First-principles data

r2SCAN meta-GGA predicts that the Mo-Ni-Cu compound MoNi2Cu in C2/m has a magnetic moment per atom of 0.00 μ_B/atom.

r2SCAN meta-GGA gives the indium carbide In3C2 in P4/mmm a magnetic moment per atom of 0.00 μ_B/atom.

r2SCAN meta-GGA predicts that barium carbide (BaC2) in I4/mcm has a magnetic moment per atom of 0.00 μ_B/atom.

HSE06 hybrid DFT predicts that MnS in I4/m has a magnetic moment per atom of 0.00 μ_B/atom.

r2SCAN meta-GGA predicts that the gadolinium hafnium oxide Gd2HfO5 in Cmcm has a magnetic moment per atom of 0.00 μ_B/atom.

r2SCAN meta-GGA gives ordered Zr2.5Ti0.5N in Pmmm a magnetic moment per atom of 0.00 μ_B/atom.

r2SCAN meta-GGA gives Ca2Mn2N3H in Cmcm a magnetic moment per atom of 0.00 μ_B/atom.

r²SCAN+U predicts that the rhenium technetium oxide Re2TcO6 in P-31m has a magnetic moment per atom of 0.00 μ_B/atom.

r²SCAN+U predicts that SrMnGeO5 in Pbam has a magnetic moment per atom of 0.00 μ_B/atom.

r2SCAN meta-GGA predicts that the strontium calcium molybdenum oxide SrCaMoO5 in I4/mmm has a magnetic moment per atom of 0.00 μ_B/atom.

r²SCAN+U gives NiGeIrO6 in P312 (remark: the magnetic order is undecided) a magnetic moment per atom of 0.00 μ_B/atom.

r2SCAN meta-GGA predicts that LaHfO in P21/m has a magnetic moment per atom of 0.00 μ_B/atom.

r2SCAN meta-GGA gives KBa5Hf4OsReO18 in P2/m a magnetic moment per atom of 0.00 μ_B/atom.

r2SCAN meta-GGA predicts that Tl3Lu2CuCd3Zn3Mn2S13 in Cm has a magnetic moment per atom of 0.00 μ_B/atom.

r2SCAN meta-GGA gives the cobalt tungsten nitride CoWN2 in Cmcm a magnetic moment per atom of 0.00 μ_B/atom.

r²SCAN+rVV10 predicts that the platinum hafnium sulfide PtHf2S5 in P-3m1 has a magnetic moment per atom of 0.00 μ_B/atom.

r2SCAN meta-GGA predicts that the manganese iridium germanide Mn4Ir3Ge in Pmmm (remark: the magnetic order is undecided) has a magnetic moment per atom of 0.11 μ_B/atom.

HSE06 hybrid DFT predicts that the sodium copper cobalt fluoride Na2CuCoF6 in P21/c has a magnetic moment per atom of 0.00 μ_B/atom.

r²SCAN+U predicts that Li2CuFeRh4O9 in P-6m2 (remark: the magnetic order is undecided) has a magnetic moment per atom of 0.00 μ_B/atom.

r²SCAN+rVV10 gives CuSc2O3(TeO3) in Pca21 (remark: the magnetic order is undecided) a magnetic moment per atom of 0.10 μ_B/atom.

r2SCAN meta-GGA predicts that Os3Te in P63/mmc has a magnetic moment per atom of 0.00 μ_B/atom.

r²SCAN+U predicts that titanium monoxide (TiO) in Pm-3m has a magnetic moment per atom of 0.10 μ_B/atom.

r²SCAN+rVV10 predicts that Si3PCl in P21/m has a magnetic moment per atom of 0.00 μ_B/atom.

r2SCAN meta-GGA predicts that the titanium vanadium nitride TiVN2 in R-3m has a magnetic moment per atom of 0.00 μ_B/atom.